Simulation summary

We ran r2SCAN on an O vacancy in amorphous InGaZnO4 of low density (5.53 g/cm³) (168-atom sample no. 4, Fermi level at the conduction band minimum, against ½O2) (remark: a learned potential made the glass; not checked against measurements; corrected for the glass's own relaxation) and found that its E_form (q = +2, most stable site) is 2.36 eV.